DFT results

According to rev-vdW-DF2, the reaction Rh(hfac)(CO)2* → Rh(CF3C(O)CC(CF3)O)(CO)2* + H* on Rh(211) precovered with 10.1 H per nm² (1.78 nm² cell, hfac: hexafluoroacetylacetonate) (remark: this method missed its lab check on clean surfaces' barriers; the barrier may be far too high, as the path may not begin at the reactant's lowest pose) has an activation energy from the adsorbed reactant of 1.21 eV and a saddle-point energy with respect to the gaseous reactant of -1.74 eV. At the r2SCAN+rVV10//rev-vdW-DF2 level, the reaction Ru(dmpd)2* → Ru(CH3C(CH)CHC(CH2)CH3)(dmpd)* + H* on Ru(0001) precovered with 7.5 O per nm² (1.59 nm² cell, dmpd: 2,4-dimethylpentadienyl) (remark: the same calculation in rev-vdW-DF2 missed its lab check on clean surfaces' barriers) shows an activation energy from the adsorbed reactant of 0.27 eV and a change in transition-state energy from the clean surface, with both energies relative to the gas of 0.54 eV.